Calculated properties

We ran PBE on SnCsClI2 [Pmmm, orthorhombic] (uniaxial [010] strain of -1.5%) and found that its electron effective mass m* is 0.81 mₑ.
When ZnK4P2 [R-3m, rhombohedral] is calculated with PBE, the electron effective mass m* is 0.27 mₑ.
We ran revPBE on Zn6Se5Te [P3m1] and found that its electron effective mass m* is 0.10 mₑ.
When ordered In0.125Al0.875N [Cm, monoclinic] is calculated with mBJ, the electron effective mass m* is 0.37 mₑ.
We ran r²SCAN on Y3CF5 [P-62m, hexagonal] (external pressure of 4 GPa) (remark: doubtful) and found that its electron effective mass m* is 0.47 mₑ.
When Ta2LiRbO6 [Pmm2, orthorhombic] (+2% axial strain along [100] at fixed cross-section) is calculated with SCAN, the electron effective mass m* is 0.51 mₑ.
We ran GLLB-SC on MgZnO2 [R-3m] (-2% biaxial strain in the (0001) plane) and found that its electron effective mass m* is 0.33 mₑ.
When AlGa3Zn2O8 [R-3m, rhombohedral] (+0.75% biaxial strain parallel to (0001)) is calculated with PBEsol, the electron effective mass m* is 0.26 mₑ.